Simulation summary

formula	symmetry	theory	energy of mixing from SiGe and SiSn in the C2/c structure [meV/atom]
Ge1 Si2 Sn1	Cc	MS-PBEl	12.03